Simulation summary

Q: What does transition-state theory on rev-vdW-DF2//r2SCAN+rVV10 give for the reaction MoO2Br* + H2 → MoHOBr(OH)* on model SiOCH surface (methylated a-SiO₂, 2.8 Si-CH₃ and 1.4 OH per nm²) bearing O-MoO₂Br* formed from O-H* and MoO₂Br₂ with release of HBr (surface cell area 1.45 nm², p = 10 Pa) (remark: not checked against measurements; one patch of a glass that a learned potential made; the product can fall back, so it assumes a further step that takes 1 s; the slab may have a lower form; with estimated vibrations)?
A: The lg(r_net / s⁻¹) per site, competing pathways excluded, T = 150 °C is -19.4, the lg(r_net / s⁻¹) per site, competing pathways excluded, T = 250 °C is -17.9, the lg(r_net / s⁻¹) per site, competing pathways excluded, T = 350 °C is -16.9 and the lg(r_net / s⁻¹) per site, competing pathways excluded, T = 450 °C is -16.2.

Q: What does transition-state theory on rev-vdW-DF2//r2SCAN+rVV10 give for the reaction [C6H6N]* + Mo(cht)(CO)3 → [C6H6N]Mo(cht)(CO)2* + CO (Mo(cht)(CO)3 = tricarbonyl(cycloheptatriene)molybdenum) at a full inhibitor layer of aniline (bound by aniline + OH* → C6H6N* + H2O; 4.5 per nm²), less one molecule per cell, on amorphous Al2O3 with 7.2 OH per nm² (1.11 nm² cell, gas at 10 Pa) (remark: not checked against measurements; a spectator ligand has slipped on or left its metal; from a constrained structure, not a true saddle; one patch of a glass that a learned potential made; the slab has a lower form; with estimated vibrations)?
A: The lg(r_net / s⁻¹) per site, competing pathways excluded, T = 150 °C is -24.4, the lg(r_net / s⁻¹) per site, competing pathways excluded, T = 250 °C is -20.2 and the lg(r_net / s⁻¹) per site, competing pathways excluded, T = 350 °C is -17.3.

Task: estimate the transition-state theory on r2SCAN+rVV10 result for the reaction O-H* + Mo(cht)(CO)3 → O-Mo(CO)3(cht·H)* (Mo(cht)(CO)3 = tricarbonyl(cycloheptatriene)molybdenum) on beta-Si₃N₄ (0001) with 6.0 OH and 6.0 NH groups per nm² (surface cell area 1.50 nm², p = 10 Pa) (remark: this method missed its lab check on sticking probabilities; the product can fall back, so it assumes a further step that takes 1 s; the slab has a lower form; with estimated vibrations).
Answer: lg(r_net / s⁻¹) per site, competing pathways excluded, T = 150 °C -8.9, lg(r_net / s⁻¹) per site, competing pathways excluded, T = 250 °C -10.2, lg(r_net / s⁻¹) per site, competing pathways excluded, T = 350 °C -11.1 and lg(r_net / s⁻¹) per site, competing pathways excluded, T = 450 °C -11.7

Task: estimate the transition-state theory on optB88-vdW//r2SCAN+rVV10 result for the reaction [C6H17N2Si]* + HfCpCl3 → Cl* + [C6H17N2Si]Hf(C5H5)Cl2* (HfCpCl3 = trichloro(cyclopentadienyl)hafnium) at a full inhibitor layer of bis(dimethylamino)dimethylsilane (bound by SiMe2(NMe2)2 → SiC6H17N2* + ½ H2; 1.9 per nm²) on bare (0001) face of ruthenium (surface cell area 1.57 nm², p = 10 Pa) (remark: not checked against measurements; from a constrained structure, not a true saddle; the product can fall back, so it assumes a further step that takes 1 s; with estimated vibrations).
Answer: lg(r_net / s⁻¹) per site, competing pathways excluded, T = 150 °C -9.3, lg(r_net / s⁻¹) per site, competing pathways excluded, T = 250 °C -10.3 and lg(r_net / s⁻¹) per site, competing pathways excluded, T = 350 °C -11.0